Relaxed structures from a DFT study of Zn on Al's site near the interface of amorphous Al2O3 on amorphous InGaZnO4

They can include metastable forms and reference structures, such as a clean host or a free molecule. Learned potentials proposed many of the starting structures, and made any amorphous part.

A periodic cell (Al103Ga40In40O316Zn41, charge -1), relaxed in HSE06:
540
Lattice="11 11 0 -11 11 0 0 0 25.6374" pbc="T T T"
O -3.417 9.471 0.222
O 7.573 9.46 0.243
O 0.27 9.899 0.206
O 0.257 20.902 0.23
Ga -2.702 3.755 0.299
Ga -2.695 14.732 0.281
In 2.592 3.968 0.5
In 2.583 14.95 0.474
O 5.705 7.191 0.636
Zn -4.085 11.24 0.643
Zn 6.84 11.209 0.607
O -5.285 7.193 0.661
Zn 3.57 11.535 0.675
Zn -7.437 11.561 0.688
In -1.58 9.076 1.037
O -2.014 16.309 1.041
O -2.009 5.33 1.063
In -0.039 6.137 1.143
In -7.415 7.517 1.065
In 3.592 7.54 1.06
O 1.399 7.705 1.097
Ga -5.306 16.317 1.075
Ga 5.686 16.299 1.07
In -0.045 17.117 1.138
O 1.391 18.7 1.117
In -1.602 20.078 1.094
O -5.163 14.239 1.165
O 5.841 14.215 1.173
O 3.841 5.416 1.305
O 3.833 16.399 1.271
O -1.94 2.683 1.602
Zn -0.027 2.887 1.62
O -7.648 9.816 1.585
O 3.341 9.768 1.556
O -7.932 13.227 1.642
O 3.044 13.214 1.616
O -1.921 13.678 1.609
Zn -0.009 13.865 1.593
O 0.388 0.954 1.717
O 0.386 11.939 1.704
Zn -9.526 9.649 1.806
Zn 1.467 9.642 1.801
O 0.9 4.476 2.204
O 5.626 11.315 2.16
O 0.916 15.452 2.167
O -5.181 11.304 2.313
O -1.31 7.535 2.51
O -2.178 10.558 2.481
O -1.335 18.498 2.523
O 8.844 10.49 2.627
Ga -5.173 13.125 2.559
Ga 5.817 13.074 2.56
O -4.612 5.557 2.854
Zn -2.543 5.79 2.915
O -4.593 16.592 2.861
Zn -2.556 16.772 2.886
O -6.691 7.705 3.062
O 4.378 7.74 3.084
Ga -0.614 11.288 3.084
Ga 10.413 11.297 3.112
In 4.372 9.921 3.404
Ga -8.123 13.032 3.44
Ga 2.883 13.018 3.416
Zn -2.164 2.82 3.518
O 0.44 9.732 3.482
In -6.72 9.88 3.466
Zn -2.129 13.87 3.518
O 0.445 20.704 3.483
O 1.118 6.735 3.722
O 1.109 17.695 3.668
O 7.153 12.947 3.824
O -3.82 13.064 3.808
Ga -0.214 7.983 3.936
O -6.374 13.691 3.872
O 4.634 13.658 3.886
Ga 1.384 15.855 3.935
Ga -0.216 18.94 3.931
Ga 1.346 4.881 3.984
Zn -5.978 15.72 3.995
Zn 5.035 15.657 3.995
In -3.604 10.915 4.117
O 2.956 11.338 4.084
O -8.08 11.354 4.134
O -1.727 4.531 4.238
In -4.958 7.331 4.249
O -1.715 15.576 4.249
Zn 2.95 7.137 4.27
In 6.087 7.408 4.319
Zn 2.912 18.104 4.261
O -0.905 1.495 4.439
O 1.682 3.012 4.379
O -4.954 9.389 4.389
O 6.154 9.482 4.367
In 7.611 10.936 4.412
O 1.68 13.992 4.356
O -0.863 12.47 4.472
O 3.24 16.17 4.543
O 3.224 5.196 4.563
O -3.074 6.924 4.963
Zn -9.384 10.159 5.022
Zn 1.674 10.178 5.005
O -8.002 8.822 5.115
O 3.047 8.853 5.128
O -3.074 17.977 5.105
O -2.219 10.095 5.48
Ga -5.269 13.419 5.486
Ga 5.732 13.38 5.529
O -4.809 15.222 5.532
O 6.203 15.184 5.537
Zn 0.107 2.781 5.623
O -0.338 8.137 5.73
Zn 0.148 13.956 5.661
O -0.314 19.087 5.715
O 0.87 15.893 5.839
O 0.831 4.884 5.887
In -2.744 5.039 5.93
O 8.887 10.18 5.872
O -4.42 11.877 5.913
In -2.741 16.049 5.959
O -5.898 6.816 6.088
O 5.088 6.871 6.122
O 6.689 11.946 6.105
In 2.777 4.014 6.331
In 2.803 15.019 6.333
In -2.32 8.252 6.533
In -1.2 11.551 6.487
O -6.845 13.319 6.556
O 4.144 13.31 6.569
Zn 0.32 6.557 6.691
O 0.869 10.756 6.698
Zn 0.323 17.516 6.696
In -2.24 19.239 6.701
O -10.036 10.698 6.777
In -7.06 8.293 6.896
In 3.928 8.345 6.942
O -1.255 13.613 7.027
O -1.241 2.513 7.144
O 1.502 2.497 7.139
Zn -8.216 11.91 7.071
Zn 2.75 11.936 7.111
In 9.929 11.402 7.152
O 1.501 13.548 7.184
O -1.587 6.34 7.321
O -6.831 10.397 7.276
O 4.219 10.427 7.332
Zn -5.36 5.382 7.389
Zn -5.364 16.41 7.38
O -1.539 17.275 7.384
O 1.777 7.726 7.59
O 1.825 18.609 7.586
O -3.941 8.817 7.738
In -4.611 10.84 7.65
O -3.514 4.47 7.78
In 6.44 10.864 7.827
O -3.549 15.47 7.791
O 7.076 8.843 7.869
Ga 0.849 9.326 7.895
Ga 0.939 20.211 7.892
O 3.976 4.496 7.965
O 3.973 15.499 7.973
O -2.543 11.432 8.134
In -2.896 13.58 8.501
Ga -6.564 13.728 8.501
O -0.798 19.967 8.459
O -0.829 9.091 8.638
O 8.402 11.45 8.605
O -4.895 12.927 8.619
In 8.079 13.63 8.577
Ga 4.371 13.746 8.557
In 0.276 3.053 8.734
O 6.064 12.977 8.689
In 0.253 14.045 8.802
Zn -2.429 5.611 8.979
O -6.781 8.323 8.972
O 4.238 8.364 9.049
Zn -2.398 16.527 9.025
O -7.667 12.197 9.101
O 3.315 12.207 9.101
Ga -7.088 10.216 9.174
Ga 3.907 10.265 9.215
O -5.076 6.072 9.275
O 5.924 6.121 9.279
O 2.001 9.809 9.333
O -0.059 1.033 9.352
O -8.986 9.741 9.364
O -0.035 12.123 9.546
O -1.457 3.92 9.619
Zn 2.317 7.679 9.567
In -4.692 8.132 9.564
O -1.546 14.807 9.636
Zn 2.298 18.553 9.563
In 6.327 8.146 9.675
O -5.29 10.444 9.703
O 5.665 10.478 9.904
O 1.615 3.879 10.045
In -1.628 10.936 9.981
O 1.641 14.956 10.019
Zn -9.346 11.515 10.051
Zn 1.668 11.549 10.131
Ga -1.01 19.027 10.068
O -2.617 7.107 10.2
Ga -0.962 7.947 10.154
O -2.64 18.107 10.213
O -6.455 14.431 10.332
Ga 4.749 5.287 10.387
O 0.567 6.989 10.353
O 4.474 14.447 10.398
Ga 4.713 16.306 10.414
O 0.47 18.012 10.406
Zn -4.869 12.247 10.534
In 9.386 11.38 10.587
O -2.908 12.518 10.565
Zn 6.064 12.468 10.594
O 3.254 6.444 10.759
O 8.003 12.946 10.761
O 3.227 17.446 10.787
Ga 2.895 2.992 11.104
Ga 2.808 14.085 11.221
O -1.229 9.404 11.313
O -1.228 20.464 11.295
In 1.397 5.459 11.549
O -5.025 8.397 11.638
In 1.139 16.382 11.61
In -1.738 3.365 11.683
O -8.898 12.442 11.654
O 2.175 12.444 11.718
In -1.797 13.833 11.732
O 3.421 9.338 11.839
O -7.51 9.399 11.912
O 5.465 5.938 12.034
Zn -3.622 6.6 12.007
Ga 4.27 7.528 12.011
Ga -6.708 7.55 11.982
O 5.946 8.483 11.955
Zn -3.407 17.271 11.964
O -5.609 5.92 12.08
Zn 5.054 10.332 12.311
O -5.679 12.103 12.251
O 5.299 12.219 12.3
O -0.052 14.693 12.259
O 2.895 4.233 12.425
O -0.143 4.399 12.449
O -3.012 4.776 12.415
Zn -5.72 10.159 12.427
O -2.885 15.507 12.383
O -0.848 1.31 12.479
O 2.769 15.315 12.551
O -0.879 12.083 12.791
Ga 0.958 1.303 13.061
Ga -1.11 8.954 13.124
Ga 0.942 12.252 13.063
Ga -1.155 19.871 13.057
O -2.666 18.748 13.187
O -2.655 7.825 13.291
O 0.581 8.184 13.257
Ga -8.652 9.134 13.345
Ga 2.286 9.076 13.307
Zn 4.345 4.891 13.436
O 0.585 19.285 13.435
O 3.299 7.355 13.537
Zn 4.283 15.962 13.49
O 3.339 18.391 13.542
O 0.5 16.641 13.643
Ga -5.072 13.001 13.697
Ga 5.974 13.046 13.737
Ga 6.74 8.459 13.77
O -3.222 13.167 13.766
O 1.505 10.708 13.892
O -9.543 10.77 13.908
O 7.854 13.364 13.908
Al -3.419 4.199 14.008
O -5.132 14.815 14.002
O 5.792 14.83 13.981
Al -3.246 15.032 14.044
O 6.334 10.218 14.055
Al 0.06 14.992 14.052
Al 0.16 4.206 14.18
O -4.708 10.115 14.183
O 0.828 2.586 14.332
O 1.012 13.522 14.337
O 1.403 5.368 14.415
Ga -3.827 8.53 14.493
O 9.487 9.979 14.476
O -1.477 9.928 14.635
In 9.246 12.055 14.745
Al 0.617 17.988 14.674
In -1.712 12.057 14.794
O -1.56 14.776 14.836
O -1.508 4.353 14.902
Zn 0.784 7.138 14.905
O -3.523 16.561 15.017
O -3.647 5.607 15.104
O 3.18 9.278 15.064
O 5.755 7.615 15.177
O -7.974 9.247 15.153
O 4.158 5.697 15.296
Al 3.759 7.567 15.339
Al -7.358 7.531 15.363
O -5.303 7.625 15.403
O -5.753 12.449 15.372
O 5.377 12.462 15.409
O 4.112 16.711 15.411
Al 1.957 10.417 15.63
O -0.856 18.286 15.585
Al -9.159 10.439 15.669
Al 6.219 10.923 15.67
Al -4.874 10.95 15.749
O 1.955 17.769 15.741
O 2.979 3.393 15.826
Al -2.021 5.889 15.762
O -0.947 7.243 15.768
Al -5.16 16.634 15.787
Al 2.441 5.123 15.94
O 3.078 14.401 15.856
Al -5.214 5.788 15.995
Al -1.267 20.019 15.984
Al 1.312 2.517 16.127
Al 1.414 13.518 16.084
O 0.671 15.265 16.084
Al 2.448 16.051 16.108
Al -2.413 17.512 16.084
O 2.222 6.995 16.183
O -3.037 8.615 16.231
Al -1.236 8.967 16.185
O 7.864 11.263 16.234
O -3.231 11.411 16.217
O -0.624 1.86 16.297
O 8.111 8.284 16.321
O 0.486 9.619 16.342
O -8.853 11.998 16.314
O 2.24 11.981 16.301
Al -6.483 13.773 16.411
Al 4.605 13.766 16.432
O 0.346 20.707 16.406
O 0.52 4.143 16.516
O -0.464 12.871 16.475
Al -1.171 14.58 16.659
Al -1.23 3.467 16.847
O 5.55 9.793 16.792
O -5.268 15.077 16.766
O 5.717 15.122 16.829
Al 6.406 8.183 16.941
O -5.542 9.796 16.902
Al -4.543 8.231 17.07
O -2.044 16.152 17.188
O -2.141 5.048 17.302
O -7.108 7.69 17.338
O 4.252 7.696 17.326
O -2.908 13.839 17.261
O 8.002 13.76 17.275
O -4.279 17.351 17.318
O -4.431 6.419 17.519
Al -3.722 15.343 17.608
Al -3.772 4.283 17.712
O 2.736 10.13 17.677
O -8.371 10.178 17.723
O 2.574 5.153 17.788
Al 7.908 12.099 17.799
Al -3.116 12.19 17.786
Al -6.906 9.334 17.888
Al 4.233 9.354 17.861
O -6.765 12.925 17.924
O 4.301 12.905 17.927
O 2.499 16.213 17.876
Al 0.992 9.553 18.046
O 1.441 2.475 18.145
Al 2.726 6.891 18.07
Al 2.633 12.036 18.13
O 1.544 13.564 18.055
Al 0.891 20.583 18.122
Al -8.417 12.038 18.17
Al 1.127 4.309 18.44
O -0.888 9.069 18.438
Al 2.689 17.875 18.366
O -0.667 14.507 18.497
O -0.807 3.401 18.645
O 1.355 7.939 18.58
Al -0.117 12.77 18.6
O 1.334 18.95 18.575
O -0.842 20.073 18.648
O 6.731 8.472 18.714
O 6.489 11.505 18.67
O -4.525 11.577 18.666
O -1.682 11.798 18.731
Al 1.145 15.286 18.651
O 0.065 5.704 18.834
O -4.225 8.526 18.804
O 0.858 11.173 18.798
O 9.32 11.796 18.808
Al -0.125 1.779 18.918
O 0.122 16.734 18.936
O -10.198 11.161 18.965
Al -3.794 17.771 19.145
Al -3.799 6.784 19.21
Al -0.315 7.396 19.235
Al -1.545 16.032 19.213
Al -1.569 5.018 19.261
O -3.543 15.742 19.322
O -2.062 17.811 19.337
Al -0.323 18.423 19.309
O -3.568 4.718 19.41
O -2.068 6.809 19.386
Al -5.916 12.523 19.465
Al 5.114 12.492 19.477
O 4.558 9.375 19.632
Al -1.542 10.274 19.612
O -6.473 9.352 19.655
Al 9.485 10.29 19.719
O 3.449 6.767 19.8
Al 6.383 9.943 19.811
Al -4.635 10.002 19.817
O -7.674 11.871 19.893
O 3.328 11.872 19.874
O 3.448 17.737 19.961
O 1.849 4.234 20.252
O 5.936 6.38 20.328
O 1.889 15.218 20.345
O -5.052 6.403 20.423
O 0.453 12.892 20.419
O -5.043 13.814 20.442
O -3.012 10.214 20.519
O 7.984 10.156 20.534
O 5.959 13.795 20.461
O 0.446 1.872 20.625
Al 4.808 7.75 20.661
Al 0.967 11.176 20.683
Al -6.164 7.774 20.762
O 2.066 9.748 20.831
Al -10.039 11.145 20.833
Al -4.877 15.629 20.774
Al 6.136 15.621 20.823
Al 2.928 5.492 20.892
O -8.932 9.73 20.906
Al 3.746 10.461 20.934
O -5.45 11.374 20.89
O 5.559 11.352 20.893
O -1.25 15.692 20.948
O -1.229 4.694 20.98
O 0.08 7.466 20.97
O -0.551 10.322 21.03
Al -7.254 10.475 20.967
O 0.094 18.457 21.032
Al 2.942 16.463 21.063
O -0.589 21.36 21.172
O 6.184 8.764 21.437
Al 1.343 3.064 21.465
O -4.825 8.827 21.483
Al 1.298 13.97 21.462
O 4.334 4.587 21.58
Al 1.658 8.148 21.711
O 4.366 15.571 21.654
Al 0.06 5.782 21.801
Al -4.43 12.686 21.805
Al 6.588 12.655 21.814
Al 0.046 16.755 21.814
Al 1.652 19.139 21.806
O -7.392 8.212 22.033
O 3.613 8.211 21.963
O 1.838 6.279 22.055
Al -3.413 9.64 22.136
Al 7.569 9.589 22.148
O -2.76 13.341 22.229
O 8.25 13.335 22.249
O 1.815 17.254 22.16
O -3.822 4.849 22.332
O -3.832 15.853 22.288
Al -2.145 4.192 22.406
Al -2.156 15.179 22.382
O 0.983 11.45 22.504
O -8.307 13.448 22.5
O 2.686 13.43 22.496
O 0.498 4.023 22.645
O -9.991 11.376 22.637
O 0.441 14.955 22.618
O 3.839 10.902 22.736
Al -0.395 10.215 22.831
O -7.134 10.935 22.772
Al 4.133 14.349 22.911
Al -6.876 14.411 22.897
Al -0.42 21.202 22.943
O -1.948 9.076 22.971
O 9.027 9.052 23.027
O -4.009 11.127 23.017
O 6.979 11.089 23.002
O -1.2 5.944 23.096
O -5.405 13.436 23.113
O 5.607 13.402 23.116
O -1.211 16.915 23.104
O 0.759 8.83 23.24
Al 2.449 11.826 23.291
Al -8.524 11.861 23.339
O 0.726 19.79 23.301
O 5.022 6.418 23.61
O -5.963 6.454 23.647
Al 4.146 7.887 23.592
Al -4.418 5.764 23.729
Al -1.713 7.466 23.75
Al -6.847 7.917 23.654
Al -5.649 10.837 23.735
Al 5.331 10.811 23.688
Al -4.427 16.748 23.704
Al -2.325 12.693 23.839
Al -1.716 18.438 23.78
Al 8.689 12.718 23.866
O -1.02 11.512 24.146
O -1.683 3.539 24.184
O -3.41 7.17 24.189
O 5.372 9.108 24.214
O 9.965 11.518 24.207
O -1.7 14.521 24.174
O -3.42 18.143 24.191
Al 0.107 3.935 24.32
O -5.633 9.137 24.262
Al 0.086 14.913 24.305
O 2.838 8.04 24.735
O -6.951 14.5 24.671
O 4.061 14.477 24.673
O 2.831 19.06 24.775
Al 1.052 8.385 24.981
O 2.142 11.522 24.954
O -8.846 11.553 25
Al 5.707 13.636 25.009
Al -5.292 13.675 25.003
Al 1.033 19.375 25.028
O -4.3 4.618 25.114
O 5.168 11.809 25.15
O -4.31 15.597 25.089
O 1.01 5.123 25.23
O -0.729 7.664 25.215
Al -4.436 8.218 25.197
Al 6.563 8.213 25.18
O -5.808 11.833 25.208
O -3.502 12.957 25.167
O 7.486 12.956 25.164
O 0.994 16.107 25.204
O 0.553 2.567 25.329
O 0.551 13.548 25.307
O -0.751 18.652 25.258
Al 0.432 0.742 25.494
Al 0.43 11.725 25.469
